DFT results

- tetragonal Sr₂ZnN₂ (space group I4/mmm, tetragonal): PET-MAD-S 1.6 (machine-learned potential) ΔH_f -0.8 eV atom⁻¹
- cubic AgCuSn (space group F4̄3m, cubic): DFT (PBE) ΔH_f 0.0 eV atom⁻¹
- Pt2GeSi (space group P4mm): DFT (PBEsol) ΔH_f -0.5 eV atom⁻¹
- trigonal Ga₄As₃Sb (space group P3m1, trigonal): PET-OMAD-S (machine-learned potential) ΔH_f -0.2 eV atom⁻¹
- trigonal In₂Al₂P₃As (space group P3m1, trigonal): PET-OMat-S (machine-learned potential) ΔH_f -0.4 eV atom⁻¹
- Ba2PI (space group R-3m): DFT (PBEsol) ΔH_f -1.5 eV atom⁻¹
- trigonal V₂WCN₂ (space group P3m1, trigonal): DFT (PBEsol) ΔH_f -0.9 eV atom⁻¹
- trigonal In₂AlN₃ (space group P3̄m1, trigonal): PET-OMat-S (machine-learned potential) ΔH_f -0.1 eV atom⁻¹